First-principles data

1. ZnSe:Ga (F-43m, [Ga] = 1.4×10²¹ cm⁻³, 6.25% of the Zn sublattice), regularly spaced neutral dopants, constrained to the pristine r2SCAN cell: r2SCAN (remark: not checked against measurements) average linear lattice strain if the cell were allowed to relax 0.492 %, doping-induced linear strain coefficient β (ε = βN) 3.58 Å³, theoretical lattice-strain component of ΔE_g upon doping -0.063 eV
2. PbZr0.5Ti0.5O3(001) thin-film capacitor (polar tetragonal P4mm phase) with Ni-terminated NiAl(001) electrodes at zero bias (short circuit), 16 cation planes thick, ending in (Zr,Ti)O2 below and PbO above, ordered alloy, CsCl-type NiAl strained to fit the film, abrupt single-domain model, polarized away from the top interface, planes counted from the interface that the polarization points away from: r²SCAN+rVV10 (remark: not checked against measurements) mean cation Bader charge q_Bader in cation plane 1 1.32 e, mean cation Bader charge q_Bader in cation plane 2 2.46 e, mean cation Bader charge q_Bader in cation plane 3 1.41 e, mean cation Bader charge q_Bader in cation plane 4 2.47 e, mean cation Bader charge q_Bader in cation plane 5 1.41 e, mean cation Bader charge q_Bader in cation plane 6 2.47 e